First-principles data

rock-salt MgSe (+3% biaxial strain in the (110) plane) was studied in PET-OMAD-S+D3(BJ) (machine-learned potential), where its atomic volume equals 20.2 Å³/atom.

Within DFT-PBEsol, Sn2Au2CuAg3 [Amm2] is found to have an atomic volume of 17.6 Å³/atom.

Within DFT-r2SCAN, Zn3S2Te [P3m1] is found to have an atomic volume of 22.4 Å³/atom.

LaSc [P-6m2] was studied in DFT-r2SCAN, where its atomic volume equals 30.7 Å³/atom.

Within DFT-HSE06, AlGaMgS3Te [P1] is found to have an atomic volume of 24.8 Å³/atom.

ZnCu2SiS2Se2 [Fmm2] (at 2 GPa) was studied in SevenNet-l3i5 (machine-learned potential), where its atomic volume equals 19.5 Å³/atom.

Within PET-OMat-S (machine-learned potential), Zr5HfN6 [P4/mmm] is found to have an atomic volume of 12.1 Å³/atom.

Within DFT-PBEsol, Ta2BaO6 [Pbam] is found to have an atomic volume of 13.7 Å³/atom.

ordered GaP0.5As0.5 [P3m1] (+1% biaxial strain in the (0001) plane) was studied in GFN1-xTB (tight binding), where its atomic volume equals 23.5 Å³/atom.

Mg4ZnAl [I422] was studied in DFT-PBEsol, where its atomic volume equals 20.2 Å³/atom.

Within DFT-r2SCAN, ordered Ge0.75Sn0.25S0.5Se0.5 [Cmmm] is found to have an atomic volume of 22.2 Å³/atom.

Within DFT-HSE06, Au2SiBi2 [P2_1/m] is found to have an atomic volume of 25.1 Å³/atom.

Cd4HgS4Te [Imm2] (+1% biaxial strain in the (001) plane) was studied in DFT-HSE06, where its atomic volume equals 27.5 Å³/atom.

Cd3BeSe4 [P-43m] was studied in PET-OMAD-S+D3(BJ) (machine-learned potential), where its atomic volume equals 24.0 Å³/atom.

Within rVV10, Mg4ZnSn [P4/mmm] is found to have an atomic volume of 24.7 Å³/atom.

Within PET-OMAD-S+D3(BJ) (machine-learned potential), GaAl4P5 [I-4] (+0.8% biaxial strain in the (001) plane) is found to have an atomic volume of 20.0 Å³/atom.

Ag2YSi2 [I4/mmm] was studied in DFT-PBEsol, where its atomic volume equals 17.9 Å³/atom.

Within r²SCAN+SOC, TlAgCs2F6 [Fm-3m] is found to have an atomic volume of 19.2 Å³/atom.

BiNa2LiBr6 [R3] was studied in PET-MAD-S 1.6 (machine-learned potential), where its atomic volume equals 31.2 Å³/atom.

TaNbP2 [Pmm2] (+1.5% biaxial strain in the (010) plane) was studied in HSE12s, where its atomic volume equals 15.8 Å³/atom.

Within DFT-HSE06, Ga2Ag3Ca [Cmmm] (-1% biaxial strain in the (001) plane) is found to have an atomic volume of 19.7 Å³/atom.

Within MS-B86bl, ZnSrBa [F-43m] is found to have an atomic volume of 44.5 Å³/atom.

Within DFT-PBEsol, Al5GaN6 [P3m1] (-1% uniaxial strain along [0001]) is found to have an atomic volume of 10.6 Å³/atom.

SnPt2SSe5 [P3m1] was studied in optB88-vdW, where its atomic volume equals 23.3 Å³/atom.

CuPt-ordered Ga0.5Al0.5As [R3m] (+0.75% biaxial strain in the (0001) plane) was studied in GFN1-xTB (tight binding), where its atomic volume equals 23.1 Å³/atom.

Within PET-MAD-S 1.6 (machine-learned potential), Sc3In2GaN6 [P3m1] is found to have an atomic volume of 14.3 Å³/atom.

Within HSE12s, ordered BaSrZn0.5Cd0.5 [Amm2] is found to have an atomic volume of 43.7 Å³/atom.

Within HSEsol, BaSbAs [Amm2] is found to have an atomic volume of 31.4 Å³/atom.

Within DFT-r2SCAN, In4Al2N5Sb [P3m1] is found to have an atomic volume of 16.4 Å³/atom.

PtSrGe3 [I4mm] (+3.6% uniaxial strain along [001]) was studied in DFT-r2SCAN, where its atomic volume equals 20.8 Å³/atom.

AlHfSc2C [P4/mmm] was studied in HISS+SOC, where its atomic volume equals 17.7 Å³/atom.

ordered Sn0.125Si0.875 [R3m] (-2% biaxial strain in the (0001) plane) was studied in MS0, where its atomic volume equals 21.1 Å³/atom.